Li2AlO(BO3) [P21/c, no. 14], (1 0 0)-oriented surface, outermost layer O, subsurface Li by r2SCAN meta-GGA => occupied surface-state level above the bulk VBM 1.01 eV, directionally averaged tensile surface stress -0.9 N/m